Calculated properties

Crystal & Symmetry & System & Theory & Remark & Result \\
\hline
sodalite-type C4A3 & - & substitutional nitrogen on the oxygen site (3-fold site), with 3.85% nitrogen & PBE0@PBE & doubtful & calculated largest energy gap near the Fermi level 3.969 eV \\
cubic Au3Zn(111) surface & Pm-3m, No. 221 & 11.6 Å slab & PBEsol & - & specific surface energy 0.94 J/m^2 \\
orthorhombic KNaBi8O12I2 & Immm, No. 71 & - & HSE06@PBE & - & calculated electronic band gap 3.06 eV \\
orthorhombic TiCrH(010) surface & Amm2, No. 38 & 8.0 Å slab & PBE & doubtful & vacuum work function 3.68 eV \\